DFT results

[DFT (r2SCAN)] amorphous In-Ga-Zn-O (In:Ga:Zn = 1:4:1), O atom (bonded to 1 In and 2 Ga; 2.95 Å from the defect) at an O vacancy with one H 2.0 Å away (charge -1; as H on metal; the missing O was bonded to 1 In and 2 Ga; the metals nearest to the vacant site are Ga at 1.5 Å, In at 1.6 Å, Ga at 2.3 Å, Ga at 3.3 Å and Zn at 3.6 Å) (remark: such values missed their lab check; a learned potential made the glass; metals trap two of the electrons, and in HSE06 such forms are almost never as stable as charge +1): quadrupole coupling C_Q of ¹⁷O = 6.15 MHz, field-gradient asymmetry η = 0.44
[DFT (PBEsol)] (101) surface of α-cristobalite SiO2 with 4.9 Q³ silanols/nm², band of the wag of CH2 bonded to C and Si (mixed with the rock of CH3 bonded to C; one mode per cell) at the reacting site after the step O-H* + Si(nPr)Cl3 → O-Si(nPr)Cl2* + HCl, 1.6 nm² per periodic cell (remark: not checked against measurements; the product may have lower forms): infrared intensity (per cell, field normal to the surface) = 9.1 km/mol